DFT results

ScAuF₄ [P4/mmm] was studied in r²SCAN, where its energy of formation equals -2.84 eV per atom. Within rev-vdW-DF2, CaRhN [P4/mmm] is found to have an energy of formation of -0.74 eV per atom. Within LDA, ordered In₀.₇₅Ga₀.₂₅Sb [I-42m] is found to have an energy of formation of -0.10 eV per atom. ordered Sn₀.₄Ge₀.₆ [R3m] was studied in LDA (remark: doubtful: it includes the strain energy of another functional's geometry), where its energy of formation equals 0.04 eV per atom.